Crystal  Case  Functional  Remark  Result
(101) surface of α-cristobalite SiO2 with 4.9 Q³ silanols/nm²  band of the C-C stretch of CH bonded to two C (mixed with the skeletal bend at CH bonded to two C; bend of CH bonded to two C; the 4th highest in wavenumber of 4 such; one mode per cell) at the reacting site after the step O-H* + SiPh(OMe)3 → O-SiPh(OMe)2* + MeOH, 1.6 nm² per periodic cell  DFT-PBEsol  not checked against measurements; another conformer than in r2SCAN+rVV10; the product may have lower forms; rough, from few k-points  infrared band strength per cell, summed over the two in-plane axes 0.4 km/mol
H-terminated Si(001)-(2×1)  band of the rock of SiH2 bonded to two Si (one mode per cell) at the reacting site before the step H* + H* → H2(g) (with one atom from each of two neighbouring top atoms that aren't dimerised (SiH-H and SiH-H); each site atom also has an outer H), 2.4 nm² per periodic cell  r²SCAN+rVV10  not checked against measurements; less sure, as it couples to atoms that were held  absolute IR intensity A per cell (E-field perpendicular to the surface) 0.0 km/mol
β-Si3N4(0001) covered with NH2 (6.0 nm⁻²) and NH (6.0 nm⁻²)  band of the bend of NH bonded to two B and Si (the higher in wavenumber of 2 such; one mode per cell) at the reacting site after the step N-H* + B2H6 → N-B2H5* + H2, 1.5 nm² per periodic cell  DFT-PBEsol  not checked against measurements; the product may have lower forms; rough, from few k-points  infrared band strength per cell, summed over the two in-plane axes 78 km/mol
Mo(110) (clean)  band of the antisymmetric deformation of CH3 bonded to three Mo (the higher in wavenumber of 2 such; one mode per cell) at the reacting site after the step InMe3 → InMe2* + Me*, 1.1 nm² per periodic cell  DFT-PBEsol  not checked against measurements; the product may have lower forms  absolute IR intensity A per cell (E-field perpendicular to the surface) 0.2 km/mol
amorphous InGaZnO4 with a surface OH density of 6.9 nm⁻²  band of the wag of CH2 bonded to C and Zn (mixed with the rock of CH3 bonded to C; one mode per cell) at the reacting site before the step O-H* + O-ZnEt* → (O)2Zn* + C2H6 (earlier: ZnEt2 binds at O-H and loses Et as C2H6), 1.2 nm² per periodic cell  DFT-PBEsol  not checked against measurements; one small patch, and a learned potential made the glass; rough, from few k-points  infrared band strength per cell, summed over the two in-plane axes 3.9 km/mol
W(110) (clean)  band of the W-O stretch of O bonded to Mo and W (mixed with the Mo-O stretch of O bonded to Mo and W; one mode per cell) at the reacting site after the step MoOCl4 → MoOCl3* + Cl*, 1.1 nm² per periodic cell  DFT-PBEsol  not checked against measurements; the product may have lower forms  absolute IR intensity A per cell (E-field perpendicular to the surface) 6.3 km/mol
bare p(2x2) Ge(100) slab with buckled Ge–Ge dimers  band of the Mo-O stretch of O bonded to Mo (one mode per cell) at the reacting site before the step MoO2Cl* → MoO2* + Cl* (earlier: MoO2Cl2 dissociates at its bond to Cl), 1.3 nm² per periodic cell  DFT-PBEsol  not checked against measurements; rough, from few k-points  infrared band strength per cell, summed over the two in-plane axes 370 km/mol
4H-SiC(0001), with one H on each top Si atom  band of the antisymmetric Hf-N stretch of N bonded to two C and Hf (mixed with the rock of CH3 bonded to N; symmetric N-C stretch of CH3 bonded to N; 2 modes per cell) at the reacting site after the step Si-H* + Hf(NMe2)4 → Si-Hf(NMe2)3* + HNMe2, 1.0 nm² cell  r²SCAN+rVV10  not checked against measurements; the product may have lower forms  absolute IR intensity A per cell (E-field perpendicular to the surface) 0.2 km/mol
Ru(0001) (clean)  band of the antisymmetric Mo-F stretch of F bonded to Mo and Ru (mixed with the Ru-F stretch of F bonded to Mo and Ru; skeletal bend at Mo bonded to five F and three Ru; the lower in wavenumber of 2 such; one mode per cell) at the reacting site after the step MoF6 → MoF5* + F*, 1.0 nm² per periodic cell  rev-vdW-DF2  not checked against measurements; the product may have lower forms  absolute IR intensity A per cell (E-field perpendicular to the surface) 0.0 km/mol
GaN(10-10) passivated with one NH2 group on every outermost Ga and one H atom on every outermost N  band of the rock of NH2 bonded to Ga and Hf (one mode per cell) at the reacting site after the step N-H* + HfCl4 → N-HfCl3* + HCl, 1.0 nm² per periodic cell  r²SCAN+rVV10  not checked against measurements; the product may have lower forms  absolute IR intensity A per cell (E-field perpendicular to the surface) 0.0 km/mol